Simulation summary

r2SCAN+rVV10 run on ramsdellite-type TiO2, Mn replacing Ti, substituted fraction x = 1/16 finished: total magnetic moment per cell = 3 Bohr magnetons, highest spin magnetic moment among all atomic sites = 2.620 Bohr magnetons
r2SCAN+D3(BJ) run on LaBSiO5 stillwellite (P31), neutral Cu interstitial, 24-atom simulation cell finished: total magnetic moment per cell = 1 Bohr magnetons
r²SCAN run on CrCuO2 (Cmcm), Cd replacing Cu, substituted fraction x = 1/8 (remark: doubtful) finished: total magnetic moment per cell = 0.036 Bohr magnetons, highest spin magnetic moment among all atomic sites = 2.656 Bohr magnetons
r2SCAN+D3(BJ) run on VScO4 (P2/c), neutral vanadium antisite on the Sc site, 48-atom simulation cell finished: total magnetic moment per cell = 2 Bohr magnetons, highest spin magnetic moment among all atomic sites = 1.373 Bohr magnetons
PBEsol run on LaSrAsSe (R3m), Bi replacing Se, substituted fraction x = 1/7 (remark: doubtful) finished: total magnetic moment per cell = 0.482 Bohr magnetons, highest spin magnetic moment among all atomic sites = 0.065 Bohr magnetons
r2SCAN+D4 run on SbBrCl3 (P1), neutral Cl vacancy (site 4 of 6), 30-atom cell finished: total magnetic moment per cell = 1 Bohr magnetons, highest spin magnetic moment among all atomic sites = 0.196 Bohr magnetons
r²SCAN run on Al2ScYN4 (P2/m), Ti replacing Sc, substituted fraction x = 1/4 (remark: doubtful) finished: total magnetic moment per cell = 0.112 Bohr magnetons, highest spin magnetic moment among all atomic sites = 0.057 Bohr magnetons
r²SCAN run on AlGa5N4P2 (R3), neutral interstitial N, 24-atom simulation cell finished: total magnetic moment per cell = 1 Bohr magnetons, highest spin magnetic moment among all atomic sites = 0.374 Bohr magnetons
PBEsol run on ScO2 (C2/m), As replacing O (next to 4 Sc), substituted fraction x = 1/16 finished: total magnetic moment per cell = 1 Bohr magnetons, highest spin magnetic moment among all atomic sites = 0.165 Bohr magnetons
r2SCAN+D3(BJ) run on Al2Ga6P3As5 (Pm), neutral missing As atom (site 2 of 5), 32-atom simulation cell (remark: doubtful) finished: total magnetic moment per cell = 0.481 Bohr magnetons, highest spin magnetic moment among all atomic sites = 0.103 Bohr magnetons
PBEsol run on AgScCs2F6 (Fm-3m), neutral interstitial Ag, 40-atom simulation cell finished: total magnetic moment per cell = 0.926 Bohr magnetons, highest spin magnetic moment among all atomic sites = 0.103 Bohr magnetons
TASK run on LiHAlPO5 (P-1), Pb substituting for Al (site 1 of 2), 1 in 4 finished: total magnetic moment per cell = 0.996 Bohr magnetons, highest spin magnetic moment among all atomic sites = 0.332 Bohr magnetons